Simulation summary

With RPBE//r2SCAN+rVV10, we obtain for the reaction Ca* + 2 F* + Si(CH3)3(OCH3)(g) → Ca vacancy + CaF(OCH3)(g) + SiF(CH3)3(g) at a top Ca atom (originally bonded to 7 F) on CaF2 (111) surface (cell area 1.52 nm²) (remark: r2SCAN+rVV10 missed its lab check on which materials etch) a net reaction energy per atom removed of 4.82 eV.